Simulation summary

r²SCAN+rVV10 gives KNa2Sb (Fm-3m) a volume of 28.2 Å³ per atom.